DFT results

Task: estimate the GGA-PBEsol result for neutral Cu on the Zr site in Zr-Ni-Cu compound ZrNi$_4$Cu in F$\bar{4}$3m (24-atom cell, from the pure elements).
Answer: ΔE$_f$ 3.95 eV